{"compound": "TiN(100) (clean surface)", "system": "reaction Mo(CO)6 → Mo(CO)5* + CO* at a full inhibitor layer of benzotriazole (bound by benzotriazole → C6H4N3* + ½ H2; 5.0 per nm²), less one molecule per cell,, cell footprint 1.78 nm², gas pressure set to 10 Pa", "method": "transition-state theory on r²SCAN+rVV10", "remark": "not checked against measurements; a higher saddle may lie on the way; a structure isn't fully relaxed; with estimated vibrations", "log10(k_rev/s⁻¹) at 250 °C": -2.9}
{"compound": "bare (0001) face of ruthenium", "system": "reaction C3H8ClSi* + H2O → SiMe3Cl + OH* at a full inhibitor layer of chlorotrimethylsilane (bound by SiMe3Cl → SiC3H8Cl* + ½ H2; 2.5 per nm²), cell footprint 1.57 nm², gas pressure set to 10 Pa", "method": "transition-state theory on rev-vdW-DF2//r²SCAN+rVV10", "remark": "r2SCAN+rVV10 missed its lab check on layers' densities and losses; a barrierless path may exist; a higher saddle may lie on the way; other bonds change too; some of the layer's molecules broke further as it was packed", "log10(k_rev/s⁻¹) at 250 °C": 3.4, "log10 of the probability of reaction per gas-surface collision at 250 °C": -3.5}
{"compound": "W(110)-(2×1)-O (0.5 ML, threefold hollow sites)", "system": "reaction C3H9Si* → CH3* + C2H6Si* at a full inhibitor layer of (dimethylamino)trimethylsilane (bound by SiMe3(NMe2) → SiC3H9* + C2H6N*; 1.2 per nm²), supercell area of 1.70 nm²", "method": "transition-state theory on rev-vdW-DF2//r²SCAN+rVV10", "remark": "r2SCAN+rVV10 missed its lab check on layers' densities and losses; the products may lie far above their lowest places; with estimated vibrations", "log10(k_rev/s⁻¹) at 250 °C": 1.8}
{"compound": "bare Cu(111)", "system": "reaction Ta(NtBu)(NMe2)3 → C10H26N4Ta* + H* (by C-H scission; Ta(NtBu)(NMe2)3 = (tert-butylimido)tris(dimethylamido)tantalum) at a full inhibitor layer of aniline (bound by aniline → C6H6N* + ½ H2; 5.4 per nm²), less one molecule per cell,, 1.48 nm² cell, gas at 10 Pa", "method": "transition-state theory on optB88-vdW//r²SCAN+rVV10", "remark": "not checked against measurements; a product has no bond to the surface, and might desorb; with estimated vibrations", "log10(k_rev/s⁻¹) at 250 °C": 3.1}